DFT results

When VC (Fm-3m) is measured, the mean surface energy is 1.35 J/m². Calculations on the (001) surface of rock-salt VC (Fm-3m) (22.6 Å film) with r2SCAN+rVV10 (remark: doubtful: it includes the strain energy of another functional's geometry) yield an E_surf of 1.67 J/m2.

Calculations on Al substituting for Ge (site 2 of 4) in Ge2SiN4 (Pm) (1 in 8) with PBE (remark: doubtful) yield a total magnetization of the cell of 0.000 μB and a highest spin magnetic moment among all atomic sites of 0.000 μB.

With PBEsol, we obtain for Va_Li^{×} (site 1 of 2) in rhombohedral Li2TaSbO6 (R3, #146) (40-atom cell) a total magnetization of the cell of 0.994 μB and a highest spin magnetic moment among all atomic sites of 0.060 μB.

With PBE, we obtain for orthorhombic Si3GeSn2 (100) (Imm2, #44) (8.2 Å film, hydrogen-capped) (remark: doubtful: it includes the strain energy of another functional's geometry) an E_surf with the bulk solid and H2 molecules as reference states of 0.229 J/m2.

With r2SCAN+rVV10, we obtain for Va_Sn^{×} in trigonal ordered Sn0.2Si0.8C (P3m1, #156) (40-atom cell) (remark: doubtful: the moment doesn't fit the electron count, so bands are partly filled on this k-mesh) a total magnetization of the cell of 1.124 μB and a highest spin magnetic moment among all atomic sites of 0.387 μB.

In the lab, InSb (cubic, F-43m) shows an electron affinity of 4.59 eV. Calculations on the (10-10) surface of wurtzite InSb (P63mc) (15.9 Å film) with r2SCAN yield an electron affinity χ of 3.98 eV.

Calculations on orthorhombic HfTaNbC3 (010) (Imm2, #44) (4.5 Å film) with rev-vdW-DF2 (remark: doubtful: it includes the strain energy of another functional's geometry) yield an E_surf of 2.16 J/m2.

Calculations on orthorhombic SrZrO3 (001) (Pnma, #62) (8.7 Å film) with PBE yield an E_surf of 1.09 J/m2.

Calculations on Fe_Cr^{×} in cubic FeCr2S4 (Fd-3m, #227) (28-atom cell, from the pure elements) with PBEsol yield a formation energy E_f of 0.82 eV.

With RPBE, we obtain for Sb_Si in orthorhombic MgSiN2 (1 in 8) (remark: doubtful: it includes the strain energy of another functional's geometry) a ΔE_sub of 6.49 eV.

Calculations on monoclinic Ge4Si3C (010) (Cm, #8) (7.5 Å film) with PBEsol yield an E_surf of 0.88 J/m2.

With PBE+D3(BJ), we obtain for hexagonal ordered In0.5Ga0.5Se (P-6m2, #187) an a-axis lattice constant of 3.901 Å and a length of lattice vector c of 16.23 Å.